First-principles data

Task: estimate the DFT-LDA result for the (110) surface plane of Sr$_2$Sn$_3$O$_8$ (strontium tin oxide) (space group C2/m, no. 12) (16.7 Å thick) (remark: doubtful: it includes the strain energy of another functional's geometry).
Answer: surface energy 1.22 J/m^2

Q: What does DFT-LDA give for the (110) surface of Ir2ZnAl (space group Fm-3m) (12.7 Å film) (remark: doubtful: it includes the strain energy of another functional's geometry)?
A: The surface energy is 2.51 J/m^2.

Task: estimate the MACE-MPA-0 (machine-learned potential) result for a (100)-oriented Ag$_3$PSe$_4$ surface (space group Pmn2$_1$, no. 31) (11.8 Å thick).
Answer: surface energy 0.22 J/m^2

Q: What does GGA-PBEsol give for a (110)-oriented ordered In$_{0.5}$Ga$_{0.5}$As surface (space group Amm2, no. 38) (8.7 Å thick)?
A: The surface energy is 0.45 J/m^2.

Q: What does HSE06 hybrid DFT give for the YMn2Ga4(101) surface (space group I4/mmm) (film thickness 4.0 Å) (remark: doubtful: it includes the strain energy of another functional's geometry)?
A: The surface energy is 0.87 J/m^2.

Task: estimate the HSE06 hybrid DFT result for the (001) surface plane of Ca$_4$YSe$_5$ (calcium yttrium selenide) (space group I4/mmm, no. 139) (14.6 Å thick) (remark: doubtful: it includes the strain energy of another functional's geometry).
Answer: surface energy 0.39 J/m^2

Task: estimate the HSE06 hybrid DFT result for the RbLi2InCl6(11-20) surface (space group R-3) (film thickness 12.7 Å).
Answer: surface energy 0.16 J/m^2

Q: What does HSE06 hybrid DFT give for the (110) surface plane of Ti-Ta-Ru compound Ti$_3$TaRu$_4$ (space group P4/mmm, no. 123) (4.3 Å thick) (remark: doubtful: it includes the strain energy of another functional's geometry)?
A: The surface energy is 2.65 J/m^2.

Q: What does HSE06 hybrid DFT give for the (001) surface plane of PtBiSb (platinum bismuth antimonide) (space group P2$_1$3, no. 198) (6.6 Å thick) (remark: doubtful: it includes the strain energy of another functional's geometry)?
A: The surface energy is 0.66 J/m^2.

Q: What does HSE06 hybrid DFT give for the (100) surface plane of Ba$_3$Ge$_4$ (barium germanide) (space group Immm, no. 71) (4.2 Å thick) (remark: doubtful: it includes the strain energy of another functional's geometry)?
A: The surface energy is 0.54 J/m^2.

Task: estimate the GGA-PBEsol result for the (100) surface of CaPd2Zn2 (space group I4/mmm) (8.2 Å film).
Answer: surface energy 1.16 J/m^2

Q: What does HISS give for a (110)-oriented ordered La$_2$AsTe$_{0.5}$S$_{0.5}$ surface (space group Imma, no. 74) (9.2 Å thick) (remark: doubtful: it includes the strain energy of another functional's geometry)?
A: The surface energy is 0.55 J/m^2.

Task: estimate the MACE-MPA-0 (machine-learned potential) result for the (0001) surface plane of Nb-Au compound NbAu$_4$ (space group R-3m, no. 166) (11.9 Å thick).
Answer: surface energy 0.63 J/m^2

Q: What does MACE-MPA-0 (machine-learned potential) give for the (100) surface plane of Ti-Fe compound Ti$_4$Fe (space group I4/m, no. 87) (14.1 Å thick)?
A: The surface energy is 2.18 J/m^2.

Task: estimate the r2SCAN meta-GGA result for a (100)-oriented Zr$_2$Ti$_3$C$_2$N$_3$ surface (space group C2/m, no. 12) (4.5 Å thick).
Answer: surface energy 3.94 J/m^2

Task: estimate the HSEsol result for the (010) surface plane of FrRbO$_4$ (francium rubidium oxide) (space group C2/m, no. 12) (6.4 Å thick) (remark: doubtful: it includes the strain energy of another functional's geometry).
Answer: surface energy 0.11 J/m^2

Task: estimate the MACE-MPA-0 (machine-learned potential) result for the (100) surface of RhAl8 (space group I4/mmm) (4.2 Å film).
Answer: surface energy 1.00 J/m^2

Task: estimate the GGA-PBEsol result for the (100) surface of Co3NiSiGe (space group Pmn21) (5.5 Å film).
Answer: surface energy 2.39 J/m^2

Task: estimate the PET-OMat-S (machine-learned potential) result for the (010) surface of YScInN3 (space group Pmmn) (11.8 Å film).
Answer: surface energy 0.82 J/m^2

Task: estimate the GGA-PBEsol result for the (010) surface plane of MoRuGe$_4$ (molybdenum ruthenium germanide) (space group P2$_1$/m, no. 11) (3.5 Å thick).
Answer: surface energy 1.53 J/m^2

Q: What does r²SCAN+rVV10 give for the (0001) surface plane of Fe-Co compound Fe$_4$Co$_3$ (space group R-3m, no. 166) (11.3 Å thick)?
A: The surface energy is 2.95 J/m^2.

Task: estimate the r2SCAN meta-GGA result for the (100) surface of Cu3SbTe4 (space group I-42m) (9.0 Å film).
Answer: surface energy 0.49 J/m^2

Task: estimate the GGA-PBEsol result for the (100) surface plane of Li-Ba-Bi compound LiBaBi (space group P4/nmm, no. 129) (14.9 Å thick).
Answer: surface energy 0.61 J/m^2

Q: What does SevenNet-0 (machine-learned potential) give for the (001) surface of HfTi5Ga6 (space group Immm) (6.0 Å film)?
A: The surface energy is 1.59 J/m^2.